- 3C-SiC (F-43m) with Se on 1.56% of the C sites (7.6×10²⁰ cm⁻³), periodic array of neutral dopants, at the undoped r2SCAN lattice, no spin-orbit coupling: HSE06 on r2SCAN geometries (remark: not checked against measurements) number of free electrons per dopant 2, computed band gap of the undoped host 2.223 eV